First-principles data

Within DFT (r2SCAN), Ba<sub>6</sub>Bi<sub>7</sub>O<sub>21</sub> (R-3) is found to have a magnetic moment per atom of 0.00 Bohr magnetons per atom.
ScTe (Fm-3m) was studied in DFT (r2SCAN), where its magnetic moment per atom equals 0.00 Bohr magnetons per atom.
LuMgCrO<sub>4</sub> (Imma) was studied in DFT (r2SCAN), where its magnetic moment per atom equals 0.00 Bohr magnetons per atom.
ordered Ge<sub>0.8</sub>Si<sub>0.2</sub> (P4<sub>1</sub>2<sub>1</sub>2) was studied in DFT (r2SCAN), where its magnetic moment per atom equals 0.00 Bohr magnetons per atom.
Ba<sub>3</sub>Lu<sub>4</sub>O<sub>9</sub> (R32) was studied in DFT (r2SCAN), where its magnetic moment per atom equals 0.00 Bohr magnetons per atom.
Li3UF6 (Cmcm) was studied in r2SCAN+U (remark: the magnetic order is undecided), where its magnetic moment per atom equals 0.30 Bohr magnetons per atom.
BaBe<sub>8</sub>As<sub>2</sub>P<sub>4</sub> (I-4m2) was studied in r2SCAN+rVV10, where its magnetic moment per atom equals 0.00 Bohr magnetons per atom.
Within DFT (r2SCAN), Mg<sub>8</sub>TiSn<sub>7</sub>N<sub>16</sub> (P1) is found to have a magnetic moment per atom of 0.00 Bohr magnetons per atom.
SnReO<sub>3</sub> (R-3) was studied in r2SCAN+rVV10, where its magnetic moment per atom equals 0.00 Bohr magnetons per atom.
Within DFT (r2SCAN), K<sub>3</sub>PtIn (P-3m1) is found to have a magnetic moment per atom of 0.00 Bohr magnetons per atom.
Within DFT (r2SCAN), BiMnPtO<sub>5</sub> (Pbam) is found to have a magnetic moment per atom of 0.00 Bohr magnetons per atom.
Within r2SCAN+rVV10, Y<sub>4</sub>N<sub>3</sub>Br (R-3m) (remark: the magnetic order is undecided) is found to have a magnetic moment per atom of 0.09 Bohr magnetons per atom.
InMoTe<sub>3</sub> (Pm) was studied in r2SCAN+rVV10, where its magnetic moment per atom equals 0.00 Bohr magnetons per atom.
Within DFT (r2SCAN), HfTaSi (P4/nmm) is found to have a magnetic moment per atom of 0.00 Bohr magnetons per atom.
AgGaI4 (I-4) was studied in DFT (r2SCAN), where its magnetic moment per atom equals 0.00 Bohr magnetons per atom.
Within hybrid DFT (HSE06), Sb<sub>12</sub>SiO<sub>20</sub> (I23) is found to have a magnetic moment per atom of 0.00 Bohr magnetons per atom.